First-principles data

Within the Boltzmann equation for a metal (r2SCAN, scaled by Ziman's formula, with PBEsol's spin-orbit correction), Ta2AlC MAX phase (P63/mmc) is found to have a Ziman resistivity ρe-ph at T = 77 K (r²SCAN plus SOC correction, if any) of 2.09 uOhm cm.